Computed values

We ran transition-state theory on rev-vdW-DF2//r2SCAN+rVV10 (no better than guessing on published processes) on the initial uptake of dichlorobis(cyclopentadienyl)hafnium after the inhibitor (dimethylamino)trimethylsilane (100 Pa; a full layer wherever it stays) on bare W(110) versus amorphous SiO2 with 4.1 OH per nm² (precursor at 10 Pa) (remark: this method missed its lab check on sticking probabilities; first steps on ideal surfaces, not a film's selectivity; one patch of a glass that a learned potential made; the reference surface relaxed to a lower form; the slab has a lower form; this approach missed its lab check on selectivity; uptake on SiO2 may be too high; uptake on W(110) is rough) and found that its lg of the substrate-to-substrate uptake rate ratio, W(110) divided by SiO₂, T = 150 °C is 25.4 and its lg of the substrate-to-substrate uptake rate ratio, W(110) divided by SiO₂, T = 250 °C is 20.8.